First-principles data

cubic perovskite potassium nickel trifluoride, under biaxial strain of +1.6% in the (001) plane, other dimensions fixed / RPBE (remark: doubtful) / lowest q = 0 optical phonon frequency ν_opt (minus sign if imaginary) 122.5 cm⁻¹